GaN(000-1) with adsorbed H, neutral Sc atom on Ga's site, H on 3 of every 4 surface atoms, 1.05 nm² slab cell / HSE06-D3(BJ)//r2SCAN+rVV10 (remark: r2SCAN+rVV10 missed its lab check) / segregation energy from the 6th to the 2nd atomic layer, negative if favorable: 0.07 eV / E_seg, 6th → 4th layer (negative if favorable): -0.10 eV
bare InAs(111)B-(2×2), neutral Al atom on In's site, 1.92 nm² slab cell / RPBE//r2SCAN+rVV10 (remark: r2SCAN+rVV10 missed its lab check) / segregation energy from the 6th to the 2nd atomic layer, negative if favorable: -0.09 eV / E_seg, 6th → 4th layer (negative if favorable): 0.06 eV
AlN(000-1) with adsorbed H, neutral Ga atom on Al's site, H on 3 of every 4 surface atoms, 1.00 nm² slab cell / r2SCAN+rVV10 (remark: this method missed its lab check) / segregation energy from the 6th to the 2nd atomic layer, negative if favorable: -0.06 eV / E_seg, 6th → 4th layer (negative if favorable): -0.01 eV
clean GaN(10-10) surface, neutral Sb atom on N's site, 1.32 nm² slab cell / r2SCAN+rVV10 (remark: this method missed its lab check; includes a rearrangement of the surface) / segregation energy from the 6th to the 2nd atomic layer, negative if favorable: -3.65 eV / E_seg (layer 6 → layer 3), negative if favorable: -0.65 eV